DFT results

anatase TiO2(001) hydroxylated to 4.7 terminal OH groups/nm², surface Ti atom (bonded to 5 O, and to Cl of the adsorbate; 1.6 Å below the adsorbate-free surface's top heavy atom; one of 2 alike) beside intact adsorbed TiCl4, coverage 0.78 per nm² / r2SCAN+rVV10 (remark: the real surface's full reconstruction is left out; a bond of the surface opens) / minimum Ti–O bond length: 1.72 angstrom / maximum Ti–O bond length: 2.25 angstrom / Ti(surface)-Cl(adsorbate) bond distance: 2.56 angstrom